DFT results

According to PBEsol, for its lowest face, Ba2Sc4Os2SnGe (space group P4/nmm) has a surface energy of 0.26 J/m² and a work function of 1.72 eV.

According to r2SCAN+rVV10, for its lowest face, CsCuTeS7 (space group P21) has a surface energy of 0.14 J/m² and an ionisation energy of the face of 4.39 eV.

According to r2SCAN, for its lowest face, the calcium nitride CaN₇ (space group C2/m) has a surface energy of 0.10 J/m² and a work function of 2.82 eV.

At the r2SCAN, for its lowest face level, niobium metal shows a surface energy of 2.21 J/m² and a work function of 4.58 eV. Experiment gives Nb (Im-3m) a work function of 4.01 eV (bcc).

At the PBEsol, for its lowest face level, Er3Zn4Si4 (space group C2/m) shows a surface energy of 0.78 J/m² and a work function of 4.02 eV.

According to r2SCAN, for its lowest face, YPd6Sn (space group Fm-3m) has a surface energy of 1.32 J/m² and a work function of 4.34 eV.

At the r2SCAN, for its lowest face level, the hafnium cadmium aluminum nitride Hf₈Cd₂Al₂N₅ (space group R3m) shows a surface energy of 0.85 J/m² and a work function of 4.45 eV.

At the PBEsol, for its lowest face level, Sc7In2N7 (space group I4/mmm) shows a surface energy of 0.21 J/m² and a work function of 3.85 eV.